hybrid DFT (HSE06) gives a Ruᵢ center in rhombohedral aluminum trifluoride (remark: a lower state may be missing; the guest may have taken a host atom's site; this method missed its lab check on levels) a no-phonon line energy for electron trapping by the defect in charge state +3 of 6.97 eV, a reorganization energy for electron capture by the q = +3 defect of 1.38 eV, an emission maximum assuming radiative electron capture by a center of charge +3 of 5.59 eV and a free-to-bound emission linewidth at 300 K (electron capture in charge state +3) of 0.72 eV.